Simulation summary

We ran r2SCAN on La$_5$Zn$_2$Sn$_5$ in C2/m and found that its B$_0$ is 55 GPa.

We ran r2SCAN on BaPdZnAl in R3m and found that its zz component of the Al electric-field-gradient tensor in its principal axis system is 3.58 ×10²¹ V/m², its EFG asymmetry parameter η at the Al site is 0.00, its magnitude of e²qQ/h at the Al site is 12.7 MHz and its highest nuclear quadrupole resonance frequency of aluminum is 3.81 MHz.